First-principles data

Within r²SCAN, Zr4AsSe3S2 (space group C2/m, no. 12) is found to have an average distance from Se to its 3 nearest neighbors of 2.713 Å and an average distance from S to its 3 nearest neighbors of 2.609 Å.
Within r²SCAN, Al2SeSTe (space group Cc, no. 9) is found to have an average distance from Se to its 3 nearest neighbors of 2.432 Å and an average distance from S to its 3 nearest neighbors of 2.304 Å.